We ran r2SCAN meta-GGA on the (0001) Al3C5Zr3 surface (P63/mmc) (remark: on the Al side of (0001), nearest to Al) and found that its r²SCAN barrier height ΔE‡ for dissociating adsorbed NH3 is 0.84 eV, its NH3 dissociation TS energy (r2SCAN) is -0.41 eV and its E_ads(dissociated NH3, adjacent fragments, r2SCAN) is -1.87 eV. When LiO4Re (phase not stated) is measured, the formation enthalpy is -1.831 eV/atom (298 K). We ran r2SCAN meta-GGA on LiO4Re (P42/nmc) and found that its formation energy is -1.97 eV/atom. We ran r2SCAN meta-GGA on a neutral Ir vacancy in Al17Ir19Si25 (Imm2) and found that its M_tot(with vacancy) − M_tot(pristine) is 0.00 μ_B. When AlBa2BiO6 (P-3m1) is calculated with r2SCAN meta-GGA, the average volume per atom is 13.9 Å^3/atom.